Computed values

formula  case  functional  remark  Zn 2p core-level shift (CLS) from the mean Zn binding energy in the pristine film [eV]
amorphous phase of In-Ga-Zn-O with 5:1:6 cation stoichiometry  Zn atom (neighbours O at 1.98, 1.99, 2.15 and 2.16 Å; H at 1.74 Å; nearest metal Zn at 2.60 Å; 1.74 Å from the defect) at interstitial H (charge -1; as H on metal; nearest metals Zn at 1.7 Å, Zn at 1.7 Å, Zn at 1.8 Å, In at 2.9 Å and Zn at 3.3 Å)  LAK ΔSCF on r2SCAN geometries  not checked against measurements; a learned potential made the glass; usually not the lowest form at this charge; includes a lasting rearrangement of the glass; without the cell's charged background, about 0.2 eV higher per unit of positive charge  0.21